DFT results

NbWS$_3$Se in P2$_1$/m, sheet, 2 ML by HSE06+D3(BJ) => work function φ 5.82 eV
La$_4$Pd$_4$Zn$_3$Sn in Pm by PBEsol => E$_f$ -0.74 eV atom⁻¹
Ca$_3$PtAl$_3$Sn$_2$(10$\bar{1}$0) slab in P$\bar{6}$2m, 18.8 Å thick by PBEsol => surface energy γ 0.96 J/m2
W3MoS6Se2 in P-6m2 by GW (G0W0@HSE06) => theoretical largest gap near E$_F$ 0.809 eV, theoretical energy of the lowest unoccupied state relative to the highest occupied state 0.809 eV
Pd$_6$SnSb$_2$(10$\bar{1}$0) slab in P$\bar{6}$2m, 12.9 Å thick by WC => density of electronic states g(E) within roughly 0.2 eV on either side of the Fermi level 0.392 states/eV per atom
L12 CrPt$_3$, cadmium incorporated on the platinum sublattice (CdPt), on 1 of 24 sublattice sites by PBEsol => density of electronic states g(E) within roughly 0.4 eV on either side of the Fermi level 1.011 states/eV per atom, electron spin polarization in an energy window around E$_F$ 65.07 %, total magnetic moment per cell 21.77 μB, maximum spin magnetic moment on a single atom 2.773 μB
Ag$_3$Cu$_4$ in Cm by PBEsol => density of electronic states g(E) within roughly 0.2 eV on either side of the Fermi level 0.264 states/eV per atom
Ca$_8$AuBi$_5$ in I$\bar{4}$, neutral bismuth vacancy (VBi) (site 1 of 2), supercell of 28 atoms by r2SCAN+D3(BJ) => total magnetic moment per cell 1 μB, maximum spin magnetic moment on a single atom 0.107 μB
Hf$_4$C$_2$SbTe in P$\bar{6}$m2, nitrogen incorporated on the carbon sublattice (NC), on 1 of 8 sublattice sites by r²SCAN => substitution energy E$_{sub}$ -0.89 eV
akimotoite (MgSiO3) in R-3, W substituting for Mg, 1 in 14 by r²SCAN (remark: doubtful: two programs disagree under PBEsol) => maximum spin magnetic moment on a single atom 1.096 μB
CaAs$_2$(010) slab in P2$_1$/m, 3.8 Å thick by PBEsol => surface energy γ 0.69 J/m2
Ti$_5$MoRu$_4$(101) slab in P4/mmm, 12.0 Å thick by PBEsol => surface energy γ 3.09 J/m2